We ran DFT (PBEsol) on lead-site indium in a sheet of PbZnSeTe (on 1 of 9 sublattice sites) and found that its ΔE_sub is 0.20 eV.
When tantalum-site vanadium in Ta₂Pd₉Te (P4/mmm, No. 123) (on 1 of 4 sublattice sites) is calculated with DFT (PBEsol), the ΔE_sub is 0.79 eV.
When Sb substituting for Se (3-fold site) in rhombohedral Bi2Se3 (R-3m) (1 in 21) is calculated with r2SCAN+D4 (remark: doubtful: it includes the strain energy of another functional's geometry), the ΔE_sub is 1.55 eV.
When scandium-site zirconium (next to 6 Cl) in Sc₇NiCl₁₂ (R-3, No. 148) (on 1 of 14 sublattice sites) is calculated with DFT (PBEsol), the ΔE_sub is 1.59 eV.
When ruthenium-site copper in La₂RuNi₃Si₄ (P-4m2, No. 115) (on 1 of 4 sublattice sites) is calculated with BEEF-vdW (remark: doubtful: it includes the strain energy of another functional's geometry), the ΔE_sub is 0.95 eV.
When tantalum-site bismuth in HfZrTaSe₆ (P3m1, No. 156) (on 1 of 4 sublattice sites) is calculated with MACE-MPA-0 (machine-learned potential) (remark: doubtful: it includes the strain energy of another functional's geometry), the ΔE_sub is 1.61 eV.
We ran optB88-vdW on Sb substituting for As in Sc2PAs (P4/mmm) (1 in 8) and found that its ΔE_sub is 1.47 eV.
When zinc-site gold in TiCu₄ZnAl₂ (P4/mmm, No. 123) (on 1 of 4 sublattice sites) is calculated with DFT (PBEsol), the ΔE_sub is 0.10 eV.
When oxygen-site chlorine in Ni₃AuO (Pm-3m, No. 221) (on 1 of 7 sublattice sites) is calculated with HSE06 hybrid DFT, the ΔE_sub is 2.58 eV.
We ran SevenNet-l3i5 (machine-learned potential) on rhodium-site iridium in KSrRhH₆ (F-43m, No. 216) (on 1 of 8 sublattice sites) and found that its ΔE_sub is -0.50 eV.
When tin-site lutetium in stannite-type copper zinc tin sulphide (on 1 of 4 sublattice sites) is calculated with SCAN+rVV10, the ΔE_sub is -3.28 eV.
We ran MACE-MPA-0 (machine-learned potential) on N substituting for S in LaCu3S3 (R-3) (1 in 12) and found that its ΔE_sub is 1.99 eV.
When nitrogen-site carbon (next to 3 In, 2 Sc and 1 Y) in Y₂ScInN₄ (Pmm2, No. 25) (on 1 of 16 sublattice sites) is calculated with DFT-LDA (remark: doubtful: it includes the strain energy of another functional's geometry), the ΔE_sub is 4.05 eV.
When silicon-site germanium in NpCo₂Si₂ (I4/mmm, No. 139) (on 1 of 10 sublattice sites) is calculated with DFT (PBEsol) (remark: not the ground state), the ΔE_sub is 0.64 eV.
We ran DFT (PBEsol) on V substituting for W in TaW2Mo2 (R-3m) (1 in 14) and found that its ΔE_sub is -0.18 eV.
When iron-site arsenic in Heusler FeCo₂Ge (on 1 of 8 sublattice sites) is calculated with r2SCAN+rVV10, the ΔE_sub is 1.81 eV.
We ran DFT (PBEsol) on silicon-site platinum in C40 moly disilicide (on 1 of 18 sublattice sites) and found that its ΔE_sub is 0.98 eV.
We ran MACE-MPA-0 (machine-learned potential) on antimony-site germanium in Cs₂Ba₃Cu₂Sb₂S₁₀ (P-1, No. 2) (on 1 of 4 sublattice sites) and found that its ΔE_sub is 0.23 eV.
When palladium-site platinum (8-fold site) in MgY₂Pd₃Al₄ (P-4m2, No. 115) (on 1 of 12 sublattice sites) is calculated with r2SCAN+SOC (remark: doubtful: it includes the strain energy of another functional's geometry), the ΔE_sub is -0.71 eV.
When silicon-site gallium in CaLa₂Si₂ (P4/mbm, No. 127) (on 1 of 12 sublattice sites) is calculated with r2SCAN+SOC, the ΔE_sub is 0.52 eV.
We ran r2SCAN+rVV10 on cobalt-site nickel in CoPdCuSn (P3m1, No. 156) (on 1 of 9 sublattice sites) and found that its ΔE_sub is -0.97 eV.
We ran r2SCAN-L on Cl substituting for N in Ti4SnSiN2 (P-6m2) (1 in 8) (remark: doubtful: it includes the strain energy of another functional's geometry) and found that its ΔE_sub is 4.05 eV.
We ran r2SCAN meta-GGA on titanium-site selenium in orthorhombic barium metatitanate (on 1 of 6 sublattice sites) and found that its ΔE_sub is 8.14 eV.
We ran r2SCAN meta-GGA on indium-site beryllium in chalcopyrite silver indium ditelluride (on 1 of 8 sublattice sites) (remark: doubtful) and found that its ΔE_sub is 0.84 eV.
We ran r2SCAN+SOC on aluminum-site cadmium in Hf₆PtAl₂ (P-62m, No. 189) (on 1 of 6 sublattice sites) (remark: doubtful: it includes the strain energy of another functional's geometry) and found that its ΔE_sub is 1.36 eV.
When Hf substituting for Zr (site 4 of 4) in Zr4VCN4 (Cm) (1 in 12) is calculated with DFT (PBEsol), the ΔE_sub is 0.08 eV.
When Sc substituting for Zr (site 4 of 6) in Zr10IrSb5 (C2) (1 in 20) is calculated with DFT (PBEsol), the ΔE_sub is -0.09 eV.
When bromine-site tellurium in BaH₅O₃Br (P4/nmm, No. 129) (on 1 of 4 sublattice sites) is calculated with PET-OMat-S+D3(BJ) (machine-learned potential), the ΔE_sub is 3.23 eV.
We ran PET-OMAD-S (machine-learned potential) on tantalum-site magnesium in L12 TaCo₃ (Pm-3m, No. 221) (on 1 of 8 sublattice sites) and found that its ΔE_sub is 2.19 eV.
When Bi substituting for Pt in PtTeCl2 (P21/m) (1 in 8) is calculated with r2SCAN-L (remark: doubtful: it includes the strain energy of another functional's geometry), the ΔE_sub is 0.20 eV.
When Be substituting for Si in YSi2 (P6/mmm) (1 in 16) is calculated with WC (remark: doubtful: it includes the strain energy of another functional's geometry), the ΔE_sub is -0.63 eV.
We ran optB88-vdW on zinc-site gallium in La₂PdZn (P2₁/m, No. 11) (on 1 of 8 sublattice sites) (remark: doubtful: it includes the strain energy of another functional's geometry) and found that its ΔE_sub is -0.41 eV.